Calculated properties

RuP₈ (No. 12); r²SCAN; net moment 0.00 μB per atom
Mo2SbS2 (P21/m); r²SCAN; net moment 0.00 μB per atom
Ba2BiRhO6 (Fm-3m); r²SCAN; net moment 0.19 μB per atom
LiNiF₆ (No. 148); r2SCAN+U; net moment 0.12 μB per atom
RbKCu4Si2 (P-6m2); r²SCAN; net moment 0.00 μB per atom
NaLuHg2O4 (Pmma); r²SCAN; net moment 0.00 μB per atom
CuBC₄N₄ (No. 215); r2SCAN+rVV10; net moment 0.00 μB per atom
In₂AlF₉ (No. 150); r²SCAN; net moment 0.00 μB per atom
Ca3InN (Pm-3m); PBEsol; net moment 0.00 μB per atom
NbSiS4 (P-3m1); r²SCAN; net moment 0.00 μB per atom
CsBaI₃ (No. 63); r2SCAN+rVV10; net moment 0.00 μB per atom
Pb2FeVO6 (Pm); r2SCAN+U; net moment 0.00 μB per atom
AgZn₂GaTe₄ (No. 111); r2SCAN+rVV10; net moment 0.00 μB per atom
CaTl2Sn (P4/mmm); r²SCAN; net moment 0.00 μB per atom
BaIrN (No. 131); r2SCAN+D3; net moment 0.00 μB per atom
TiOCl2 (Imm2); r2SCAN+rVV10; net moment 0.00 μB per atom
InIrSe (No. 31); PBE; net moment 0.00 μB per atom
TiInSnB (No. 164); r²SCAN; net moment 0.00 μB per atom
Lu₂ScOsC₄ (No. 71); BEEF-vdW; net moment 0.00 μB per atom
Li₂CoCrO₄ (No. 10); r2SCAN+U; net moment 0.00 μB per atom
TaW₂Te₆ (No. 8); vdW-DF-cx; net moment 0.00 μB per atom
BaAl₂TeSe₆ (No. 1); PBE; net moment 0.00 μB per atom
Al₂CTe (No. 122); HSE06; net moment 0.00 μB per atom
NaCuSe (No. 129); r²SCAN; net moment 0.00 μB per atom
Ca2HfTiN4 (Pmm2); r2SCAN+rVV10; net moment 0.00 μB per atom
HgHfCl₄ (No. 15); optB86b-vdW; net moment 0.00 μB per atom
CsTi₂Bi₂H (No. 123); r2SCAN+rVV10; net moment 0.00 μB per atom
LiHgB3O6 (P21); HSE06; net moment 0.00 μB per atom
Ti2PoO6 (P-31m); r2SCAN+rVV10; net moment 0.00 μB per atom
RbCd₄Sb₃ (No. 123); r2SCAN+rVV10; net moment 0.00 μB per atom
Li₂CrO₃ (No. 15); r2SCAN+U; net moment 0.00 μB per atom
Cu2GaAlS4 (I-4); r²SCAN; net moment 0.00 μB per atom